Computed values

PBEsol gives iridium dioxide (No. 205) a DOS near EF (about ±0.4 eV) of 0.608 states/eV per atom, a polycrystalline shear modulus in the Voigt-Reuss-Hill approximation of 153.8 GPa, a Hill-averaged Young's modulus of 399.1 GPa, a C11 of 499.7 GPa, a C12 of 241.7 GPa and a C44 of 173.1 GPa.